According to RPBE//rev-vdW-DF2, MoI2 adsorbed on Mo(111) (remark: the same calculation in rev-vdW-DF2 missed its lab check) has a formation energy relative to Mo(s), HI(g) and H2(g) of -3.99 eV.